{"compound": "Ba2CaPt4Ga3", "space_group": "P-4m2", "method": "r2SCAN", "ratio of absorption cross-section to particle volume for a small sphere suspended in water at wavelengths of 400 to 700 nm [μm²/μm³]": 23, "ratio of absorption cross-section to particle volume for a small sphere suspended in water at wavelengths of 700 to 1350 nm [μm²/μm³]": 8.2}
{"compound": "TaCoRuGa", "space_group": "F-43m", "method": "r2SCAN", "ratio of absorption cross-section to particle volume for a small sphere suspended in water at wavelengths of 400 to 700 nm [μm²/μm³]": 6.4, "ratio of absorption cross-section to particle volume for a small sphere suspended in water at wavelengths of 700 to 1350 nm [μm²/μm³]": 3.3}
{"compound": "CaCuSr", "space_group": "#63", "method": "r2SCAN", "ratio of absorption cross-section to particle volume for a small sphere suspended in water at wavelengths of 400 to 700 nm [μm²/μm³]": 54, "ratio of absorption cross-section to particle volume for a small sphere suspended in water at wavelengths of 700 to 1350 nm [μm²/μm³]": 6.7}
{"compound": "Ga9Ru5Y2", "space_group": "#139", "method": "r2SCAN", "ratio of absorption cross-section to particle volume for a small sphere suspended in water at wavelengths of 400 to 700 nm [μm²/μm³]": 12, "ratio of absorption cross-section to particle volume for a small sphere suspended in water at wavelengths of 700 to 1350 nm [μm²/μm³]": 3.4}
{"compound": "Mg3PdZn2", "space_group": "#65", "method": "r2SCAN", "ratio of absorption cross-section to particle volume for a small sphere suspended in water at wavelengths of 400 to 700 nm [μm²/μm³]": 11, "ratio of absorption cross-section to particle volume for a small sphere suspended in water at wavelengths of 700 to 1350 nm [μm²/μm³]": 2.1}
{"compound": "SrInSnBi", "space_group": "Pmmm", "method": "r2SCAN+rVV10", "ratio of absorption cross-section to particle volume for a small sphere suspended in water at wavelengths of 400 to 700 nm [μm²/μm³]": 13, "ratio of absorption cross-section to particle volume for a small sphere suspended in water at wavelengths of 700 to 1350 nm [μm²/μm³]": 2.8}
{"compound": "Ge2HfZr", "space_group": "#166", "method": "r2SCAN", "ratio of absorption cross-section to particle volume for a small sphere suspended in water at wavelengths of 400 to 700 nm [μm²/μm³]": 13, "ratio of absorption cross-section to particle volume for a small sphere suspended in water at wavelengths of 700 to 1350 nm [μm²/μm³]": 5.1}
{"compound": "AlPtSr", "space_group": "#62", "method": "r2SCAN", "ratio of absorption cross-section to particle volume for a small sphere suspended in water at wavelengths of 400 to 700 nm [μm²/μm³]": 23, "ratio of absorption cross-section to particle volume for a small sphere suspended in water at wavelengths of 700 to 1350 nm [μm²/μm³]": 6.0}
{"compound": "Al3IrLa2", "space_group": "#194", "method": "r2SCAN", "ratio of absorption cross-section to particle volume for a small sphere suspended in water at wavelengths of 400 to 700 nm [μm²/μm³]": 12, "ratio of absorption cross-section to particle volume for a small sphere suspended in water at wavelengths of 700 to 1350 nm [μm²/μm³]": 3.6}
{"compound": "AgBaZn3", "space_group": "#42", "method": "r2SCAN", "ratio of absorption cross-section to particle volume for a small sphere suspended in water at wavelengths of 400 to 700 nm [μm²/μm³]": 21, "ratio of absorption cross-section to particle volume for a small sphere suspended in water at wavelengths of 700 to 1350 nm [μm²/μm³]": 4.0}
{"compound": "La2Pd6Si", "space_group": "#166", "method": "r2SCAN", "ratio of absorption cross-section to particle volume for a small sphere suspended in water at wavelengths of 400 to 700 nm [μm²/μm³]": 15, "ratio of absorption cross-section to particle volume for a small sphere suspended in water at wavelengths of 700 to 1350 nm [μm²/μm³]": 7.0}
{"compound": "CaCuGe2SiSr", "space_group": "#69", "method": "r2SCAN", "ratio of absorption cross-section to particle volume for a small sphere suspended in water at wavelengths of 400 to 700 nm [μm²/μm³]": 11, "ratio of absorption cross-section to particle volume for a small sphere suspended in water at wavelengths of 700 to 1350 nm [μm²/μm³]": 5.5}